Computed values

gaseous GaHI, name: hydridoiodogallium; B2GP-PLYP-D3(BJ)//ωB97X-D3(BJ) (remark: not checked against measurements; probably a little low, as the bonds to iodine come out too short); vertical electron affinity (VEA): 1.46 eV; E(neutral) − E(anion) at the anion's equilibrium geometry: 2.48 eV
initially bare Ru(0001), after adsorbing 7.9 Cl per nm², 0.76 nm² cell; r²SCAN+rVV10 (remark: from a provisional projection); average Cl–Ru ICOHP of added Cl bonded to 2 Ru: -2.14 eV; mean ICOBI per Cl–Ru bond, added Cl with 2 Ru neighbors: 0.32